Relaxed structures from a DFT study of Cr at the Σ5 (001) twist grain boundary in bcc Mo

They can include metastable forms and reference structures, such as a clean host or a free molecule. Learned potentials proposed many of the starting structures, and made any amorphous part.

A periodic cell (CrMo163, net moment 1 μB), relaxed in r2SCAN with the first 32 atoms held:
164
Lattice="9.9636 0 0 0 9.9636 0 -1.9842 1.9842 26.1971" pbc="T T T"
Mo 8.542 0.077 0
Mo 5.398 1.915 0
Mo 3.56 5.059 0
Mo 0.416 6.897 0
Mo 2.547 2.244 0.391
Mo 6.412 4.729 0.389
Mo 7.529 7.226 0.391
Mo 1.431 9.711 0.389
Mo 3.637 0.346 1.726
Mo 0.344 1.646 1.73
Mo 8.619 5.328 1.726
Mo 5.326 6.629 1.73
Mo 7.367 2.426 1.924
Mo 4.48 3.487 1.946
Mo 1.596 4.55 1.923
Mo 2.384 7.408 1.924
Mo 9.462 8.469 1.946
Mo 6.578 9.532 1.923
Mo 4.986 2.981 24.251
Mo 1.066 5.079 24.274
Mo 3.925 5.868 24.273
Mo 0.004 7.963 24.251
Mo 6.049 10.062 24.274
Mo -1.057 10.85 24.273
Mo 1.845 2.138 24.471
Mo -1.837 3.827 24.467
Mo 6.827 7.12 24.471
Mo 3.145 8.81 24.467
Mo 6.228 4.914 25.808
Mo -1.239 6.03 25.807
Mo 1.246 9.896 25.808
Mo 3.743 11.012 25.807
Mo 8.488 0.496 3.422
Mo 5.458 1.499 3.417
Mo 2.484 2.455 3.403
Mo 9.464 3.488 3.414
Mo 6.48 4.523 3.399
Mo 3.506 5.478 3.421
Mo 0.475 6.481 3.417
Mo 7.466 7.437 3.404
Mo 4.482 8.47 3.413
Mo 1.498 9.505 3.4
Mo 0.494 1.507 4.95
Mo 5.477 6.489 4.949
Mo 3.488 0.491 4.951
Mo 7.468 2.493 4.991
Mo 4.485 3.489 5.004
Mo 1.499 4.486 4.997
Mo 8.471 5.472 4.951
Mo 2.488 7.475 4.99
Mo 9.467 8.471 5.006
Mo 6.481 9.468 4.999
Mo 6.475 4.49 6.548
Mo 1.492 9.472 6.548
Mo 8.472 0.497 6.564
Mo 5.477 1.499 6.561
Mo 2.491 2.494 6.554
Mo -0.495 3.49 6.554
Mo 3.491 5.481 6.562
Mo 0.496 6.481 6.558
Mo 7.474 7.476 6.557
Mo 4.487 8.473 6.551
Mo 0.497 1.5 8.106
Mo 7.475 2.495 8.121
Mo 8.466 5.483 8.113
Mo 5.481 6.483 8.103
Mo 2.496 7.478 8.119
Mo 3.484 10.469 8.114
Mo 4.487 3.482 8.159
Mo 1.494 4.497 8.159
Mo -0.493 8.461 8.164
Mo 6.477 9.482 8.164
Mo 5.477 1.509 9.708
Mo 2.498 2.535 9.705
Mo -0.471 3.488 9.697
Mo 6.454 4.491 9.69
Mo 3.484 5.446 9.713
Mo 0.505 6.474 9.699
Mo 7.483 7.514 9.708
Mo 4.507 8.472 9.69
Mo 1.478 9.472 9.688
Mo 8.465 10.425 9.713
Mo 0.514 1.508 11.163
Mo 7.578 2.56 11.178
Mo 8.368 5.41 11.177
Mo 5.469 6.473 11.159
Mo 2.619 7.531 11.189
Mo 3.379 10.404 11.184
Mo 4.596 3.401 11.389
Mo 1.392 4.653 11.401
Mo -0.318 8.31 11.381
Mo 6.307 9.626 11.382
Mo 2.455 2.776 12.726
Cr 3.558 5.268 12.683
Mo 7.426 7.727 12.697
Mo 8.527 10.208 12.701
Mo -0.411 3.057 13.092
Mo 6.336 4.95 13.121
Mo 4.598 7.986 13.12
Mo 1.392 9.907 13.13
Mo 6.727 2.053 13.477
Mo -0.755 5.912 13.48
Mo 1.784 6.993 13.468
Mo 4.232 10.898 13.48
Mo 4.824 3.138 14.811
Mo 1.145 4.827 14.818
Mo -0.123 8.094 14.823
Mo 6.128 9.808 14.82
Mo 1.928 1.874 15.015
Mo 7.964 3.981 15.021
Mo 4.036 6.043 14.96
Mo 6.917 6.869 15.017
Mo 2.994 8.951 15.02
Mo -0.935 11.053 15.018
Mo 6.938 1.98 16.485
Mo -0.005 3.003 16.501
Mo 2.989 3.975 16.498
Mo 5.978 4.955 16.502
Mo -0.959 5.973 16.492
Mo 1.963 6.957 16.486
Mo 4.976 7.973 16.494
Mo 7.975 8.957 16.494
Mo 1.003 9.931 16.506
Mo 4.025 10.951 16.49
Mo 4.973 2.982 18.032
Mo 1.007 4.97 18.04
Mo -0.006 7.963 18.036
Mo 5.99 9.951 18.036
Mo 1.995 1.976 18.086
Mo 7.971 3.975 18.088
Mo 3.988 5.971 18.069
Mo 6.976 6.96 18.085
Mo 2.993 8.954 18.087
Mo -0.994 10.952 18.078
Mo 6.974 1.987 19.632
Mo 0.002 2.982 19.644
Mo 2.992 3.973 19.638
Mo 5.983 4.97 19.648
Mo -0.994 5.97 19.642
Mo 1.994 6.967 19.633
Mo 4.985 7.964 19.642
Mo 7.974 8.956 19.636
Mo 1.004 9.951 19.65
Mo 3.989 10.951 19.641
Mo 1.987 1.985 21.245
Mo 4.985 2.981 21.19
Mo 7.985 3.974 21.247
Mo 1 4.978 21.199
Mo 3.989 5.967 21.203
Mo 6.969 6.967 21.245
Mo 0.004 7.963 21.191
Mo 3.003 8.956 21.247
Mo 5.982 9.96 21.197
Mo -0.994 10.948 21.205
Mo 6.976 2.005 22.776
Mo 0.004 2.981 22.785
Mo 2.997 3.956 22.781
Mo 6.02 4.979 22.797
Mo -1.03 5.965 22.794
Mo 1.994 6.987 22.776
Mo 4.986 7.963 22.784
Mo 7.978 8.939 22.781
Mo 1.039 9.96 22.797
Mo 3.953 10.947 22.794

A periodic cell (CrMo163, net moment 1 μB), relaxed in r2SCAN with the first 32 atoms held:
164
Lattice="9.9636 0 0 0 9.9636 0 -1.9842 1.9842 26.1971" pbc="T T T"
Mo 8.542 0.077 0
Mo 5.398 1.915 0
Mo 3.56 5.059 0
Mo 0.416 6.897 0
Mo 2.547 2.244 0.391
Mo 6.412 4.729 0.389
Mo 7.529 7.226 0.391
Mo 1.431 9.711 0.389
Mo 3.637 0.346 1.726
Mo 0.344 1.646 1.73
Mo 8.619 5.328 1.726
Mo 5.326 6.629 1.73
Mo 7.367 2.426 1.924
Mo 4.48 3.487 1.946
Mo 1.596 4.55 1.923
Mo 2.384 7.408 1.924
Mo 9.462 8.469 1.946
Mo 6.578 9.532 1.923
Mo 4.986 2.981 24.251
Mo 1.066 5.079 24.274
Mo 3.925 5.868 24.273
Mo 0.004 7.963 24.251
Mo 6.049 10.062 24.274
Mo -1.057 10.85 24.273
Mo 1.845 2.138 24.471
Mo -1.837 3.827 24.467
Mo 6.827 7.12 24.471
Mo 3.145 8.81 24.467
Mo 6.228 4.914 25.808
Mo -1.239 6.03 25.807
Mo 1.246 9.896 25.808
Mo 3.743 11.012 25.807
Mo 8.487 0.493 3.422
Mo 5.457 1.496 3.416
Mo 2.483 2.452 3.402
Mo 9.462 3.485 3.413
Mo 6.479 4.52 3.4
Mo 3.505 5.475 3.421
Mo 0.474 6.478 3.417
Mo 7.465 7.434 3.403
Mo 4.481 8.466 3.414
Mo 1.497 9.502 3.399
Mo 0.493 1.502 4.949
Mo 5.475 6.483 4.949
Mo 3.486 0.485 4.951
Mo 7.467 2.487 4.991
Mo 4.483 3.482 5.004
Mo 1.497 4.479 4.996
Mo 8.469 5.467 4.951
Mo 2.485 7.469 4.991
Mo 9.464 8.464 5.006
Mo 6.479 9.461 4.998
Mo 6.472 4.482 6.549
Mo 1.489 9.463 6.546
Mo 5.475 1.49 6.558
Mo 2.488 2.485 6.555
Mo 9.465 3.482 6.553
Mo 3.488 5.472 6.562
Mo 0.494 6.471 6.561
Mo 7.47 7.468 6.556
Mo 4.484 8.464 6.554
Mo 8.469 10.452 6.565
Mo 0.492 1.487 8.103
Mo 7.473 2.486 8.119
Mo 8.464 5.474 8.114
Mo 5.477 6.47 8.107
Mo 2.491 7.463 8.121
Mo 3.479 10.454 8.113
Mo 4.484 3.47 8.161
Mo 1.492 4.485 8.157
Mo -0.498 8.449 8.165
Mo 6.471 9.47 8.162
Mo 5.474 1.495 9.699
Mo 2.495 2.521 9.71
Mo -0.475 3.477 9.695
Mo 6.45 4.48 9.691
Mo 3.48 5.431 9.708
Mo 0.502 6.46 9.707
Mo 7.477 7.505 9.709
Mo 4.501 8.46 9.695
Mo 1.472 9.46 9.685
Mo 8.459 10.416 9.711
Mo 0.51 1.496 11.159
Mo 7.574 2.555 11.174
Mo 8.365 5.405 11.181
Mo 5.467 6.459 11.165
Mo 2.599 7.524 11.182
Mo 3.359 10.398 11.192
Mo 4.587 3.314 11.396
Mo 1.385 4.567 11.392
Mo -0.328 8.305 11.379
Mo 6.299 9.619 11.383
Cr 2.421 2.699 12.681
Mo 3.528 5.191 12.728
Mo 7.419 7.72 12.7
Mo 8.518 10.204 12.701
Mo -0.359 3.02 13.116
Mo 6.4 4.905 13.089
Mo 4.589 8.026 13.125
Mo 1.382 9.946 13.126
Mo 6.739 2.056 13.477
Mo -0.739 5.913 13.48
Mo 1.753 7.033 13.477
Mo 4.202 10.938 13.471
Mo 4.84 3.137 14.822
Mo 1.164 4.822 14.805
Mo -0.142 8.119 14.825
Mo 6.109 9.832 14.818
Mo 1.948 1.919 14.96
Mo 7.986 3.985 15.024
Mo 4.058 6.09 15.014
Mo 6.92 6.874 15.017
Mo 2.992 8.979 15.02
Mo -0.932 11.058 15.018
Mo 6.943 1.991 16.488
Mo 0.007 3.008 16.497
Mo 2.997 3.988 16.498
Mo 5.99 4.961 16.506
Mo -0.952 5.983 16.49
Mo 1.96 6.976 16.486
Mo 4.982 7.996 16.501
Mo 7.974 8.97 16.494
Mo 1.01 9.954 16.499
Mo 4.023 10.97 16.49
Mo 4.977 2.993 18.037
Mo 1.012 4.981 18.035
Mo -0.006 7.976 18.033
Mo 5.991 9.964 18.039
Mo 1.999 1.989 18.076
Mo 7.978 3.984 18.09
Mo 3.993 5.983 18.078
Mo 6.981 6.971 18.086
Mo 2.993 8.969 18.087
Mo -0.989 10.963 18.077
Mo 6.978 1.994 19.633
Mo 0.006 2.99 19.643
Mo 2.994 3.982 19.639
Mo 5.987 4.978 19.65
Mo -0.991 5.977 19.641
Mo 1.994 6.976 19.632
Mo 4.986 7.973 19.644
Mo 7.977 8.963 19.636
Mo 1.005 9.96 19.648
Mo 3.99 10.959 19.642
Mo 1.989 1.991 21.244
Mo 4.987 2.987 21.191
Mo 7.987 3.98 21.248
Mo 1.002 4.984 21.197
Mo 3.99 5.972 21.205
Mo 6.971 6.973 21.246
Mo 0.005 7.97 21.19
Mo 3.005 8.961 21.247
Mo 5.983 9.966 21.198
Mo -0.992 10.954 21.205
Mo 6.976 2.008 22.776
Mo 0.005 2.984 22.784
Mo 2.997 3.959 22.781
Mo 6.021 4.982 22.798
Mo -1.029 5.968 22.794
Mo 1.994 6.989 22.776
Mo 4.987 7.966 22.785
Mo 7.979 8.941 22.781
Mo 1.039 9.964 22.797
Mo 3.953 10.95 22.794

A periodic cell (CrMo163, net moment 1.7 μB), relaxed in r2SCAN with the first 32 atoms held:
164
Lattice="9.9636 0 0 0 9.9636 0 -1.9842 1.9842 26.1971" pbc="T T T"
Mo 8.542 0.077 0
Mo 5.398 1.915 0
Mo 3.56 5.059 0
Mo 0.416 6.897 0
Mo 2.547 2.244 0.391
Mo 6.412 4.729 0.389
Mo 7.529 7.226 0.391
Mo 1.431 9.711 0.389
Mo 3.637 0.346 1.726
Mo 0.344 1.646 1.73
Mo 8.619 5.328 1.726
Mo 5.326 6.629 1.73
Mo 7.367 2.426 1.924
Mo 4.48 3.487 1.946
Mo 1.596 4.55 1.923
Mo 2.384 7.408 1.924
Mo 9.462 8.469 1.946
Mo 6.578 9.532 1.923
Mo 4.986 2.981 24.251
Mo 1.066 5.079 24.274
Mo 3.925 5.868 24.273
Mo 0.004 7.963 24.251
Mo 6.049 10.062 24.274
Mo -1.057 10.85 24.273
Mo 1.845 2.138 24.471
Mo -1.837 3.827 24.467
Mo 6.827 7.12 24.471
Mo 3.145 8.81 24.467
Mo 6.228 4.914 25.808
Mo -1.239 6.03 25.807
Mo 1.246 9.896 25.808
Mo 3.743 11.012 25.807
Mo 8.486 0.493 3.421
Mo 5.456 1.495 3.415
Mo 2.483 2.451 3.403
Mo 9.462 3.485 3.411
Mo 6.477 4.52 3.398
Mo 3.505 5.475 3.42
Mo 0.474 6.477 3.414
Mo 7.464 7.433 3.402
Mo 4.48 8.467 3.413
Mo 1.496 9.501 3.399
Mo 0.491 1.501 4.949
Mo 5.473 6.483 4.948
Mo 3.484 0.485 4.951
Mo 7.466 2.486 4.989
Mo 4.482 3.483 5.006
Mo 1.495 4.479 4.995
Mo 8.467 5.467 4.95
Mo 2.484 7.468 4.993
Mo 9.463 8.465 5.005
Mo 6.476 9.461 5
Mo 9.463 3.483 6.548
Mo 6.468 4.483 6.544
Mo 0.49 6.472 6.549
Mo 1.488 9.463 6.545
Mo 5.472 1.488 6.553
Mo 2.486 2.487 6.557
Mo 3.485 5.47 6.559
Mo 7.468 7.471 6.557
Mo 4.482 8.463 6.551
Mo 8.469 10.452 6.564
Mo 0.491 1.487 8.1
Mo 7.471 2.484 8.112
Mo 8.456 5.476 8.107
Mo 5.472 6.474 8.099
Mo 2.491 7.464 8.133
Mo 3.475 10.453 8.112
Mo 4.481 3.471 8.164
Mo 1.486 4.485 8.157
Mo -0.5 8.453 8.167
Mo 6.466 9.467 8.165
Mo 5.466 1.487 9.678
Mo 2.496 2.518 9.716
Mo -0.482 3.48 9.682
Mo 6.452 4.483 9.679
Mo 3.466 5.434 9.711
Mo 0.492 6.47 9.669
Mo 7.479 7.512 9.719
Mo 4.485 8.454 9.692
Mo 1.476 9.443 9.683
Mo 8.451 10.407 9.719
Mo 0.492 1.49 11.139
Mo 5.457 6.472 11.139
Cr 2.586 7.511 11.14
Mo 7.575 2.553 11.168
Mo 8.349 5.401 11.181
Mo 3.353 10.347 11.19
Mo 4.676 3.304 11.392
Mo 1.302 4.682 11.386
Mo -0.243 8.274 11.408
Mo 6.254 9.64 11.399
Mo 2.434 2.765 12.673
Mo 3.535 5.23 12.669
Mo 7.435 7.738 12.664
Mo 8.516 10.184 12.674
Mo -0.354 2.999 13.143
Mo 6.358 4.967 13.135
Mo 4.695 7.945 13.197
Mo 1.322 9.989 13.179
Mo 1.811 7.061 13.429
Mo 6.758 2.057 13.475
Mo -0.746 5.925 13.47
Mo 4.207 10.914 13.47
Mo 4.857 3.124 14.824
Mo 1.152 4.868 14.807
Mo -0.102 8.091 14.821
Mo 6.114 9.838 14.819
Mo 1.948 1.911 15.017
Mo 7.988 3.989 15.015
Mo 4.06 6.069 15.014
Mo 6.946 6.886 15.015
Mo 3.006 8.972 14.993
Mo -0.933 11.048 15.015
Mo 6.953 1.992 16.492
Mo 0.007 3.01 16.5
Mo 3.001 3.989 16.493
Mo 6.001 4.964 16.506
Mo -0.946 5.98 16.496
Mo 1.974 6.977 16.48
Mo 4.99 7.99 16.502
Mo 7.986 8.966 16.485
Mo 1.016 9.945 16.505
Mo 4.031 10.961 16.495
Mo 4.983 2.991 18.038
Mo 1.018 4.981 18.038
Mo 0.002 7.973 18.038
Mo 6 9.962 18.041
Mo 2.004 1.987 18.086
Mo 7.983 3.982 18.089
Mo 3.998 5.981 18.078
Mo 6.988 6.969 18.086
Mo 3.001 8.965 18.082
Mo -0.982 10.96 18.078
Mo 6.981 1.992 19.636
Mo 0.01 2.989 19.644
Mo 3 3.981 19.638
Mo -0.985 5.977 19.644
Mo 2.001 6.975 19.632
Mo 4.992 7.971 19.645
Mo 7.982 8.962 19.635
Mo 3.996 10.958 19.643
Mo 5.992 4.977 19.651
Mo 1.011 9.959 19.65
Mo 1.992 1.99 21.246
Mo 4.991 2.986 21.192
Mo 7.99 3.979 21.248
Mo 1.006 4.983 21.198
Mo 3.994 5.971 21.206
Mo 6.974 6.972 21.246
Mo 0.009 7.968 21.192
Mo 3.009 8.96 21.247
Mo 5.987 9.965 21.199
Mo -0.988 10.952 21.206
Mo 6.978 2.007 22.777
Mo 0.007 2.984 22.785
Mo 2.999 3.959 22.781
Mo 6.023 4.981 22.799
Mo -1.027 5.968 22.795
Mo 1.997 6.989 22.776
Mo 4.988 7.966 22.785
Mo 7.981 8.941 22.78
Mo 1.042 9.963 22.799
Mo 3.956 10.949 22.794

A periodic cell (CrMo163, net moment 1.8 μB), relaxed in r2SCAN with the first 32 atoms held:
164
Lattice="9.9636 0 0 0 9.9636 0 -1.9842 1.9842 26.1971" pbc="T T T"
Mo 8.542 0.077 0
Mo 5.398 1.915 0
Mo 3.56 5.059 0
Mo 0.416 6.897 0
Mo 2.547 2.244 0.391
Mo 6.412 4.729 0.389
Mo 7.529 7.226 0.391
Mo 1.431 9.711 0.389
Mo 3.637 0.346 1.726
Mo 0.344 1.646 1.73
Mo 8.619 5.328 1.726
Mo 5.326 6.629 1.73
Mo 7.367 2.426 1.924
Mo 4.48 3.487 1.946
Mo 1.596 4.55 1.923
Mo 2.384 7.408 1.924
Mo 9.462 8.469 1.946
Mo 6.578 9.532 1.923
Mo 4.986 2.981 24.251
Mo 1.066 5.079 24.274
Mo 3.925 5.868 24.273
Mo 0.004 7.963 24.251
Mo 6.049 10.062 24.274
Mo -1.057 10.85 24.273
Mo 1.845 2.138 24.471
Mo -1.837 3.827 24.467
Mo 6.827 7.12 24.471
Mo 3.145 8.81 24.467
Mo 6.228 4.914 25.808
Mo -1.239 6.03 25.807
Mo 1.246 9.896 25.808
Mo 3.743 11.012 25.807
Mo 8.489 0.496 3.421
Mo 5.458 1.498 3.414
Mo 2.486 2.454 3.401
Mo 9.466 3.488 3.412
Mo 6.481 4.523 3.397
Mo 3.507 5.478 3.421
Mo 0.477 6.481 3.415
Mo 7.468 7.436 3.403
Mo 4.484 8.47 3.412
Mo 1.5 9.504 3.399
Mo 0.497 1.506 4.947
Mo 8.472 5.472 4.949
Mo 5.479 6.489 4.949
Mo 3.49 0.491 4.954
Mo 7.471 2.491 4.99
Mo 4.488 3.488 5.003
Mo 1.501 4.484 4.999
Mo 2.491 7.474 4.99
Mo 9.471 8.47 5.008
Mo 6.483 9.466 4.998
Mo 5.481 1.497 6.549
Mo -0.49 3.489 6.549
Mo 6.478 4.488 6.543
Mo 4.489 8.471 6.549
Mo 1.495 9.472 6.546
Mo 2.496 2.494 6.551
Mo 3.494 5.478 6.564
Mo 0.5 6.482 6.553
Mo 7.475 7.475 6.556
Mo 8.476 10.457 6.565
Mo 0.502 1.494 8.098
Mo 7.484 2.491 8.113
Mo 8.469 5.484 8.105
Mo 5.483 6.482 8.099
Mo 2.502 7.478 8.118
Mo 3.486 10.467 8.127
Mo 4.494 3.48 8.158
Mo 1.499 4.494 8.161
Mo -0.486 8.462 8.168
Mo 6.479 9.476 8.165
Mo 5.488 1.499 9.67
Mo 2.513 2.531 9.707
Mo -0.471 3.484 9.685
Mo 6.463 4.487 9.676
Mo 3.485 5.448 9.718
Mo 0.513 6.481 9.679
Mo 7.492 7.521 9.714
Mo 4.504 8.486 9.689
Mo 1.494 9.475 9.686
Mo 8.464 10.418 9.722
Mo 0.526 1.494 11.139
Mo 5.489 6.476 11.14
Cr 3.394 10.414 11.145
Mo 7.593 2.563 11.177
Mo 8.368 5.411 11.172
Mo 2.623 7.577 11.186
Mo 4.673 3.288 11.38
Mo 1.311 4.658 11.392
Mo -0.276 8.292 11.395
Mo 6.23 9.653 11.407
Mo 2.446 2.734 12.671
Mo 3.549 5.203 12.679
Mo 7.429 7.744 12.675
Mo 8.51 10.195 12.668
Mo -0.376 3.003 13.13
Mo 6.345 4.963 13.14
Mo 4.659 7.946 13.169
Mo 1.287 9.984 13.204
Mo 4.18 10.872 13.432
Mo 6.733 2.044 13.469
Mo -0.768 5.911 13.477
Mo 1.781 7.017 13.467
Mo 4.835 3.096 14.812
Mo 1.132 4.838 14.819
Mo -0.128 8.091 14.822
Mo 6.091 9.836 14.816
Mo 1.928 1.893 15.014
Mo 7.964 3.977 15.018
Mo 4.041 6.055 15.017
Mo 6.92 6.878 15.015
Mo 2.982 8.959 14.993
Mo -0.958 11.041 15.017
Mo 6.933 1.984 16.492
Mo -0.014 3 16.502
Mo 2.985 3.975 16.493
Mo 5.981 4.955 16.506
Mo -0.966 5.972 16.496
Mo 1.955 6.967 16.49
Mo 4.972 7.984 16.5
Mo 7.965 8.961 16.486
Mo 0.996 9.938 16.509
Mo 4.013 10.951 16.484
Mo 4.968 2.983 18.036
Mo 1.004 4.973 18.04
Mo -0.014 7.966 18.038
Mo 5.984 9.955 18.041
Mo 1.991 1.979 18.086
Mo 7.968 3.978 18.09
Mo 3.985 5.973 18.079
Mo 6.972 6.964 18.086
Mo 2.986 8.958 18.083
Mo -0.998 10.954 18.079
Mo 6.97 1.987 19.635
Mo -0.002 2.983 19.645
Mo 2.988 3.974 19.638
Mo -0.997 5.971 19.644
Mo 1.989 6.969 19.634
Mo 4.98 7.965 19.645
Mo 7.969 8.957 19.636
Mo 3.984 10.952 19.641
Mo 5.98 4.971 19.651
Mo 0.998 9.953 19.651
Mo 1.984 1.986 21.246
Mo 4.982 2.982 21.191
Mo 7.982 3.975 21.249
Mo 0.997 4.979 21.199
Mo 3.985 5.967 21.206
Mo 6.966 6.968 21.246
Mo 0 7.964 21.192
Mo 3.001 8.957 21.247
Mo 5.979 9.961 21.2
Mo -0.997 10.949 21.206
Mo 6.974 2.005 22.777
Mo 0.003 2.981 22.786
Mo 2.995 3.957 22.782
Mo 6.019 4.979 22.798
Mo -1.031 5.965 22.796
Mo 1.992 6.987 22.776
Mo 4.984 7.963 22.785
Mo 7.976 8.939 22.781
Mo 1.037 9.96 22.798
Mo 3.951 10.947 22.794

A periodic cell (CrMo163), relaxed in r2SCAN with the first 32 atoms held:
164
Lattice="9.9636 0 0 0 9.9636 0 -1.9842 1.9842 26.1971" pbc="T T T"
Mo 8.542 0.077 0
Mo 5.398 1.915 0
Mo 3.56 5.059 0
Mo 0.416 6.897 0
Mo 2.547 2.244 0.391
Mo 6.412 4.729 0.389
Mo 7.529 7.226 0.391
Mo 1.431 9.711 0.389
Mo 3.637 0.346 1.726
Mo 0.344 1.646 1.73
Mo 8.619 5.328 1.726
Mo 5.326 6.629 1.73
Mo 7.367 2.426 1.924
Mo 4.48 3.487 1.946
Mo 1.596 4.55 1.923
Mo 2.384 7.408 1.924
Mo 9.462 8.469 1.946
Mo 6.578 9.532 1.923
Mo 4.986 2.981 24.251
Mo 1.066 5.079 24.274
Mo 3.925 5.868 24.273
Mo 0.004 7.963 24.251
Mo 6.049 10.062 24.274
Mo -1.057 10.85 24.273
Mo 1.845 2.138 24.471
Mo -1.837 3.827 24.467
Mo 6.827 7.12 24.471
Mo 3.145 8.81 24.467
Mo 6.228 4.914 25.808
Mo -1.239 6.03 25.807
Mo 1.246 9.896 25.808
Mo 3.743 11.012 25.807
Mo 8.488 0.494 3.423
Mo 5.457 1.497 3.417
Mo 2.484 2.453 3.405
Mo 9.464 3.486 3.416
Mo 6.479 4.521 3.401
Mo 3.505 5.476 3.422
Mo 0.475 6.479 3.417
Mo 7.466 7.435 3.404
Mo 4.481 8.468 3.415
Mo 1.497 9.503 3.402
Mo 5.476 6.485 4.949
Mo 3.487 0.487 4.952
Mo 0.494 1.503 4.953
Mo 7.469 2.489 4.992
Mo 4.484 3.484 5.006
Mo 1.498 4.481 4.998
Mo 8.47 5.469 4.951
Mo 2.486 7.471 4.991
Mo 9.466 8.467 5.006
Mo 6.48 9.464 4.998
Mo 6.473 4.483 6.548
Mo 5.477 1.492 6.558
Mo 2.49 2.488 6.56
Mo -0.496 3.484 6.557
Mo 3.489 5.473 6.563
Mo 0.495 6.474 6.557
Mo 7.472 7.471 6.555
Mo 4.485 8.467 6.554
Mo 1.491 9.467 6.552
Mo 8.472 10.455 6.568
Mo 0.496 1.492 8.12
Mo 7.48 2.486 8.12
Mo 8.465 5.474 8.111
Mo 5.478 6.474 8.101
Mo 2.493 7.471 8.118
Mo 3.478 10.46 8.114
Mo 4.487 3.471 8.164
Mo 1.492 4.487 8.162
Mo -0.495 8.458 8.164
Mo 6.474 9.473 8.161
Mo 5.481 1.491 9.692
Mo 2.476 2.516 9.723
Mo -0.462 3.458 9.708
Mo 6.462 4.477 9.685
Mo 3.48 5.431 9.707
Mo 0.499 6.473 9.686
Mo 7.48 7.513 9.704
Mo 4.5 8.467 9.691
Mo 1.462 9.486 9.702
Mo 8.486 10.428 9.727
Cr 0.5 1.491 11.112
Mo 5.481 6.471 11.146
Mo 7.604 2.546 11.173
Mo 8.363 5.404 11.178
Mo 2.598 7.537 11.175
Mo 3.356 10.395 11.177
Mo 4.664 3.319 11.383
Mo 1.319 4.639 11.377
Mo -0.321 8.306 11.372
Mo 6.299 9.623 11.386
Mo 2.414 2.727 12.66
Mo 3.532 5.214 12.695
Mo 7.433 7.729 12.692
Mo 8.551 10.215 12.663
Mo -0.319 2.954 13.066
Mo 6.347 4.953 13.138
Mo 4.62 7.991 13.136
Mo 1.321 9.989 13.069
Mo 6.757 2.047 13.472
Mo -0.753 5.898 13.477
Mo 1.759 7.047 13.475
Mo 4.212 10.898 13.475
Mo 4.848 3.113 14.82
Mo 1.151 4.826 14.807
Mo -0.146 8.114 14.812
Mo 6.121 9.828 14.815
Mo 1.932 1.895 15.003
Mo 7.985 3.973 15.003
Mo 4.047 6.07 15.014
Mo 6.921 6.87 15.013
Mo 2.984 8.971 15.003
Mo -0.929 11.046 15.004
Mo 6.946 1.985 16.486
Mo -0.001 3.002 16.499
Mo 2.995 3.98 16.495
Mo 5.99 4.955 16.503
Mo -0.956 5.971 16.488
Mo 1.96 6.97 16.483
Mo 4.978 7.988 16.497
Mo 7.974 8.961 16.495
Mo 1.005 9.94 16.504
Mo 4.022 10.957 16.491
Mo 4.976 2.986 18.035
Mo 1.01 4.975 18.034
Mo -0.007 7.967 18.031
Mo 5.99 9.956 18.038
Mo 1.997 1.982 18.083
Mo 7.976 3.977 18.084
Mo 3.991 5.977 18.077
Mo 6.979 6.962 18.084
Mo 2.993 8.961 18.084
Mo -0.991 10.956 18.076
Mo 6.976 1.988 19.632
Mo 0.004 2.985 19.643
Mo 2.993 3.977 19.637
Mo 5.986 4.972 19.648
Mo -0.992 5.971 19.64
Mo 1.994 6.971 19.631
Mo 4.985 7.967 19.642
Mo 7.975 8.958 19.637
Mo 1.004 9.954 19.649
Mo 3.99 10.954 19.641
Mo 1.988 1.987 21.244
Mo 4.986 2.984 21.191
Mo 7.986 3.976 21.246
Mo 1.001 4.981 21.197
Mo 3.989 5.969 21.204
Mo 6.97 6.969 21.244
Mo 0.004 7.965 21.189
Mo 3.004 8.958 21.246
Mo 5.983 9.962 21.198
Mo -0.992 10.95 21.204
Mo 6.976 2.006 22.776
Mo 0.004 2.982 22.785
Mo 2.997 3.958 22.781
Mo 6.021 4.979 22.797
Mo -1.029 5.966 22.794
Mo 1.994 6.988 22.776
Mo 4.986 7.964 22.785
Mo 7.979 8.939 22.781
Mo 1.039 9.961 22.798
Mo 3.953 10.948 22.794
